First-principles data

Compound  Space group  Case  Theory  Remark  Workfunction [eV]
(100)-oriented tetragonal Ca4Pd2N surface  I4/mmm  7.0 Å film  HSE03  -  2.8
(11-20)-oriented rhombohedral Zr2Ti2CN3 surface  R3m  4.7 Å film  PBEsol  -  3.3
TaRu3  -  film, in (0001) orientation,, about 9 Å thick, with Co for the outermost Ru  HSE06  doubtful: the cells may be in different spin or electronic states, so their differences needn't come from the stated change  4.2
Zr4BTe4  C2/m  (010) surface, 5.6 Å film  PBEsol  -  4.1
(010)-oriented orthorhombic BaPtBi3 surface  Pmn21  19.6 Å film  HSE06  -  3.2
(110)-oriented tetragonal Sc5RhAu4 surface  P4/mmm  7.0 Å film  LDA  -  3.4
PdGeS3  -  indium substitutional on palladium (In_Pd) in a sheet, 1 in 4  MGGAC  doubtful  5.1
(0001)-oriented rhombohedral InAu3Sn3 surface  R-3  11.9 Å film  r2SCAN  -  4.4
Sr3InAlSi2  Imm2  (010) surface, 9.5 Å film  HSE12s  -  3.2
(010)-oriented monoclinic CrIrNi surface  P21/m  10.4 Å film  PBEsol  -  5.3
CoNiCu3  -  film, in (11-20) orientation,, about 7 Å thick  HSE06  doubtful  4.2
ZrMoN  P4/nmm  (101) surface, 11.8 Å film  HSE06  -  4.1